DFT results

Q: What does GGA-PBEsol give for Zr2Pt2AlBi (space group I-42d)?
A: The formation energy is -0.91 eV atom⁻¹.

Task: estimate the SevenNet-l3i5 (machine-learned potential) result for tetragonal K2NaTiOF5 (space group I4mm).
Answer: formation energy -3.09 eV atom⁻¹

Task: estimate the r²SCAN+D3(BJ)-ATM result for tetragonal BaMgBiF (space group P4/nmm).
Answer: formation energy -2.11 eV atom⁻¹

Task: estimate the PET-MAD-S 1.6 (machine-learned potential) result for tetragonal Mg6CuZn (space group I4/mmm).
Answer: formation energy -0.03 eV atom⁻¹

Q: What does r²SCAN give for tetragonal Ga3Al2As2Sb3 (space group I-4m2)?
A: The formation energy is -0.32 eV atom⁻¹.

Q: What does PBEsol+D3(BJ) give for cubic SnGe4SiN8 (space group F-43m)?
A: The formation energy is -0.30 eV atom⁻¹.

Q: What does r²SCAN give for Cu2PtNiAl4 (space group P4/mmm)?
A: The formation energy is -0.56 eV atom⁻¹.

Task: estimate the r²SCAN+D3(BJ)-ATM result for W2Mo3S4Se6 (space group Cm) (remark: doubtful: it includes the strain energy of another functional's geometry).
Answer: formation energy -0.84 eV atom⁻¹

Task: estimate the r²SCAN result for rhombohedral Ca3In4O9 (space group R32).
Answer: formation energy -2.30 eV atom⁻¹

Task: estimate the r²SCAN result for tetragonal Sc4ZrAg (space group P4/mmm).
Answer: formation energy -0.06 eV atom⁻¹

Task: estimate the SevenNet-0+D3(BJ) (machine-learned potential) result for an ultrathin sheet of monoclinic Hf2SnSSe5 (space group Cm) (thickness 1 layer).
Answer: formation energy -1.00 eV atom⁻¹

Q: What does r²SCAN give for tetragonal Mg2Zn3S5 (space group I-4m2)?
A: The formation energy is -1.25 eV atom⁻¹.